Computed values

| crystal | space group | case | method | remark | result |
|---|---|---|---|---|---|
| ordered Hf$_{0.5}$Zr$_{0.5}$Si$_2$ | Pmma | (100) surface plane, 5.5 Å film | PBE | - | mean nearest-neighbour distance 2.545 Å; distance between the top and bottom atomic planes of the slab 3.885 Å; shortest interatomic distance 2.376 Å |
| MgGeO$_3$ | C2/m | (100) surface plane, 12.4 Å film | PBEsol | - | mean nearest-neighbour distance 1.812 Å; distance between the top and bottom atomic planes of the slab 12.18 Å; shortest interatomic distance 1.719 Å |
| FeCoAs$_2$ | Pmn2$_1$ | (100) surface plane, 8.5 Å film | PBEsol | doubtful | mean nearest-neighbour distance 2.265 Å; distance between the top and bottom atomic planes of the slab 6.936 Å; shortest interatomic distance 2.227 Å |
| rock-salt InN | - | (001) surface plane, 18.6 Å film | PBEsol | - | mean nearest-neighbour distance 2.315 Å; distance between the top and bottom atomic planes of the slab 16.25 Å; shortest interatomic distance 2.301 Å |
| PbBi | P2$_1$/m | (010) surface plane, 9.0 Å film | PBEsol | - | mean nearest-neighbour distance 3.136 Å; distance between the top and bottom atomic planes of the slab 6.608 Å; shortest interatomic distance 3.047 Å |
| CsKSnCl$_6$ | F$\bar{4}$3m | (110) surface plane, 14.9 Å film | PBE | - | mean nearest-neighbour distance 2.701 Å; distance between the top and bottom atomic planes of the slab 14.52 Å; shortest interatomic distance 2.450 Å |
| Ti | - | (10$\bar{1}$0) surface slab, about 13 Å thick, with Al for the outermost Ti | LDA | - | mean nearest-neighbour distance 2.646 Å; height difference Δz between the highest and lowest atoms 11.15 Å; shortest interatomic distance between a substituted site and the remainder of the film 2.793 Å |
| NaCl-type CaSe | - | (110) surface plane, 6.2 Å film | r2SCAN | - | mean nearest-neighbour distance 2.921 Å; distance between the top and bottom atomic planes of the slab 4.233 Å; shortest interatomic distance 2.868 Å |
| Ni$_3$Sn$_4$ | C2/m | (110) surface plane, 3.8 Å film | r2SCAN | - | mean nearest-neighbour distance 2.528 Å; distance between the top and bottom atomic planes of the slab 2.764 Å; shortest interatomic distance 2.503 Å |
| VWGe2Si2 | Cmmm | (010) surface, 12.0 Å film | PBE | - | mean nearest-neighbour distance 2.578 Å; distance between the top and bottom atomic planes of the slab 11.21 Å; shortest interatomic distance 2.407 Å |
| Ti$_3$AgS$_3$ | P6$_3$/mmc | (0001) surface plane, 11.2 Å film | LDA | - | mean nearest-neighbour distance 2.382 Å; distance between the top and bottom atomic planes of the slab 9.622 Å; shortest interatomic distance 2.295 Å |
| AgCuIn4 | I422 | (100) surface, 6.8 Å film | PBEsol | - | mean nearest-neighbour distance 2.720 Å; distance between the top and bottom atomic planes of the slab 5.490 Å; shortest interatomic distance 2.692 Å |